Simulation summary

When the (0001) surface plane of Pb3Sn intermetallic (space group P63/mmc, #194) (slab thickness = 5.6 Å) is calculated with r²SCAN (remark: doubtful), the mean density of states in a window of roughly ±0.2 eV centred on EF is 0.500 states/eV per atom.